Calculated properties

compound & symmetry & case & method & result \\
\hline
MgSe$_2$Zn & #8 & p-type carriers & r2SCAN with spin–orbit coupling & thermoelectric power (TEP) at 300 K with doping of 1e+18 per cubic centimetre 548 μV/K; thermoelectric power (TEP) at 300 K with doping of 1e+19 per cubic centimetre 352 μV/K; thermoelectric power (TEP) at 300 K with doping of 1e+20 per cubic centimetre 171 μV/K; thermoelectric power (TEP) at 300 K with doping of 1e+21 per cubic centimetre 56 μV/K \\
AgNbO$_3$ & #221 & p-type carriers & r2SCAN with spin–orbit coupling & thermoelectric power (TEP) at 300 K with doping of 1e+18 per cubic centimetre 692 μV/K; thermoelectric power (TEP) at 300 K with doping of 1e+19 per cubic centimetre 495 μV/K; thermoelectric power (TEP) at 300 K with doping of 1e+20 per cubic centimetre 303 μV/K; thermoelectric power (TEP) at 300 K with doping of 1e+21 per cubic centimetre 160 μV/K \\
La$_2$O$_5$Se$_2$Zr$_2$ & #139 & n-type carriers & HSE06 with spin–orbit coupling & thermoelectric power (TEP) at 300 K with doping of 1e+18 per cubic centimetre -458 μV/K; thermoelectric power (TEP) at 300 K with doping of 1e+19 per cubic centimetre -263 μV/K; thermoelectric power (TEP) at 300 K with doping of 1e+20 per cubic centimetre -110 μV/K; thermoelectric power (TEP) at 300 K with doping of 1e+21 per cubic centimetre -34 μV/K \\
CaZnSbF & P4/nmm & electrons & HSE06 with spin–orbit coupling & thermoelectric power (TEP) at 300 K with doping of 1e+18 per cubic centimetre -371 μV/K; thermoelectric power (TEP) at 300 K with doping of 1e+19 per cubic centimetre -185 μV/K; thermoelectric power (TEP) at 300 K with doping of 1e+20 per cubic centimetre -45 μV/K \\